First-principles data

Formula, System, Theory, Remark, Result
D022 Al3Hf(112) under a thin melt-quenched TiN layer, "45×10¹⁸ atoms/m² layer, arithmetic mean of 2 samples, lateral supercell area 116 Å²", r²SCAN, a learned potential made the layer, average interfacial Al-N bond length (added atoms to substrate) 1.98 angstrom; average interfacial Al-Ti bond length (added atoms to substrate) 2.89 angstrom; average interfacial Hf-N bond length (added atoms to substrate) 2.21 angstrom; average interfacial Hf-Ti bond length (added atoms to substrate) 3.15 angstrom
Ru2Al3(110) (Os2Al3 structure type) covered by a thin melt-quenched TiN overlayer, "44×10¹⁸ atoms/m² layer, arithmetic mean of 2 samples, lateral supercell area 155 Å²", r²SCAN, a learned potential made the layer, average interfacial Al-N bond length (added atoms to substrate) 2.09 angstrom; average interfacial Al-Ti bond length (added atoms to substrate) 2.94 angstrom; average interfacial Ru-N bond length (added atoms to substrate) 2.16 angstrom; average interfacial Ru-Ti bond length (added atoms to substrate) 2.90 angstrom
L12 Al3Zr(111) under a thin melt-quenched TiN layer, "43×10¹⁸ atoms/m² layer, arithmetic mean of 2 samples, lateral supercell area 116 Å²", r²SCAN, a learned potential made the layer, average interfacial Al-N bond length (added atoms to substrate) 1.95 angstrom; average interfacial Al-Ti bond length (added atoms to substrate) 2.87 angstrom; average interfacial Zr-N bond length (added atoms to substrate) 2.29 angstrom; average interfacial Zr-Ti bond length (added atoms to substrate) 3.17 angstrom
(110)-oriented PtAl2 (calcium fluoride structure) with adsorbed nitrogen at one atom per surface cell, simulation cell covering 148 Å² of surface, r²SCAN, -, average interfacial Al-N bond length (added atoms to substrate) 1.75 angstrom; average interfacial Pt-N bond length (added atoms to substrate) 2.37 angstrom
fcc Al(111) under a thin melt-quenched TaN layer, "layer of 43 atoms per nm², mean of 2 samples, 111 Å² surface cell", r²SCAN, a learned potential made the layer, average interfacial Al-N bond length (added atoms to substrate) 1.93 angstrom; average interfacial Al-Ta bond length (added atoms to substrate) 2.92 angstrom
"N/RuAl(110), CsCl-type substrate, N coverage of 8.0 atoms/nm² after random deposition and anneal", "average of 2 samples, 101 Å² surface supercell", r²SCAN, -, average interfacial Al-N bond length (added atoms to substrate) 1.86 angstrom; average interfacial Ru-N bond length (added atoms to substrate) 2.03 angstrom
CsCl-type IrAl(110) under a thin melt-quenched Si3N4 layer, "layer of 47 atoms per nm², mean of 2 samples, 101 Å² surface cell", r²SCAN, a learned potential made the layer, average interfacial Al-N bond length (added atoms to substrate) 1.96 angstrom; average interfacial Al-Si bond length (added atoms to substrate) 2.70 angstrom; average interfacial Ir-N bond length (added atoms to substrate) 2.26 angstrom; average interfacial Ir-Si bond length (added atoms to substrate) 2.48 angstrom
P21/m AuAl(010) under a thin melt-quenched TiN layer, "layer of 44 atoms per nm², mean of 2 samples, 160 Å² surface cell, cell with β = 92°", r²SCAN, a learned potential made the layer, average interfacial Al-N bond length (added atoms to substrate) 1.98 angstrom; average interfacial Al-Ti bond length (added atoms to substrate) 2.95 angstrom; average interfacial Au-Ti bond length (added atoms to substrate) 3.01 angstrom